## copper silver oxide (Cu5AgO2) (Cm)
r2SCAN+D4 results
remark: doubtful: it includes the strain energy of another functional's geometry
energy of mixing ΔE_mix (reference states: Ag3O and Cu3O, both in space group P-31m): 23.10 meV/atom

## Cu3Ag3O2 (P1)
HSE results
energy of mixing ΔE_mix (reference states: Ag3O and Cu3O, both in space group P-31m): 20.58 meV/atom